## CH3C(C)C(CH2)CH3(ads) → CH3C(C)C(CH)CH3(ads) + H(ads) on the Ru(0001) surface
r²SCAN+rVV10//rev-vdW-DF2 results
remark: the same calculation in rev-vdW-DF2 missed its lab check
reaction barrier measured from the adsorbed reactant: 0.16 eV